Formula, Space group, System, Functional, Result
LaSeCl, P63/mmc, -, HSEsol, magnetic moment 0.00 μB/atom
Ni2ZnGa, Fm-3m, -, r²SCAN, density 8.94 g/cm³; energy above competing phases 0 meV/atom; cohesive energy 3.74 eV/atom; states at Fermi level 0.50 per eV per atom
WSCl, F-43m, -, rev-vdW-DF2, density 7.31 g/cm³; energy above competing phases 42 meV/atom
K3LuCl6, P21/c, -, PBE, calculated band gap 5.33 eV
PtGeI6, R-3, -, HSE06, calculated band gap 0.68 eV
KAuSe2, P2/m, -, r²SCAN, magnetic moment 0.00 μB/atom
Cs2AuTaS4, Fddd, -, HSEsol, volume 31.7 Å³/atom
IrOsSbTe3, P21, -, r²SCAN, formation energy -0.29 eV/atom
BaNi2Si2, Cmcm, -, r²SCAN, magnetic moment 0.00 μB/atom
KLu3O5, Pmn21, -, r²SCANh, calculated band gap 5.28 eV
LiB6C, C2/m, -, r²SCAN, magnetic moment 0.00 μB/atom
V2Cl5F, Fdd2, -, r²SCAN+U, largest altermagnetic splitting 0.14 eV; mean altermagnetic splitting 0.032 eV; lead of the best altermagnetic order over the best other 3.1 meV per magnetic atom
YMgPt2Sn, P3m1, -, PBE, formation energy -0.86 eV/atom
TiFeRuAl, P4/nmm, -, r²SCAN, density 7.12 g/cm³; cohesive energy 5.36 eV/atom; states at Fermi level 0.69 per eV per atom
NiV5Se8, P21/m, -, PBEsol, volume 18.3 Å³/atom
MnFePt2, P4/mmm, -, r²SCAN+rVV10, largest atomic moment 3.90 μB; magnetisation 0.00 T; size of the spin polarisation at Fermi level 0.0 %; lead of parallel spins over the best other order -90 meV per magnetic atom
TbBi2O4Br, P4/mmm, -, PBE, shear modulus 34 GPa; Young's modulus 86 GPa
CaSb2F12, R-3, -, r²SCAN, electronic permittivity by r2SCAN 2.07
Ba2AgWO6, I4/mmm, -, r²SCAN, largest atomic moment 0.32 μB; magnetisation 0.05 T; size of the spin polarisation at Fermi level 16 %; lead of parallel spins over the best other order 6 meV per magnetic atom
cesium orthoborate (Cs3BO3), Cc, treated as non-magnetic, PBE, density 4.13 g/cm³; cohesive energy 4.38 eV/atom
thorium nitride fluoride (ThNF), F-43m, -, HSE06, magnetic moment 0.00 μB/atom
Ni3Te4, Fd-3m, -, PBE, formation energy -0.20 eV/atom
BaTa2Se4, Pmm2, -, r²SCAN+rVV10, formation energy -1.31 eV/atom
SrMnN2, I-42d, -, PBEsol, largest atomic moment 1.08 μB; magnetisation 0.00 T; size of the spin polarisation at Fermi level 0.0 %; lead of parallel spins over the best other order -16 meV per magnetic atom